Calculated properties

[r2SCAN+rVV10] Cs2Mg(SCN)4·2H2O [C2/c]: formation enthalpy = -0.68 eV/atom
[r2SCAN+rVV10 shifted to the HSE06 gap] zirconium fluoride [Ccce]: refractive index along the a axis at 589 nm = 1.65, nb(589 nm) = 1.56, refractive index at 589 nm for light polarized along c = 1.65; vs observed: ZrF4 (monoclinic, C2/c): refractive index 1.59 (at 589 nm, single value); ZrF4 (phase not stated): refractive index 1.59 (monoclinic)